{"formula": "fluorinated wurtzite ZnO(10-10) with 11.9 F per nm²", "case": "surface Zn atom (bonded to 2 O and F, and to 2 Cl of the adsorbate; 1.5 Å below the adsorbate-free surface's top heavy atom) beside reacted ZrCl4 (split into Cl3F2Zr (with F2 from the slab, on O and Zn) and Cl (on Zn)), coverage 0.75 per nm²", "xc": "PBEsol ΔSCF on r2SCAN+rVV10 geometries", "remark": "its lab check passed, but had no case like this; the surface is metastable, as it has a lower form; other products may be lower", "ΔE_B(Zn 2p3/2) relative to the substrate line [eV]": 0.88}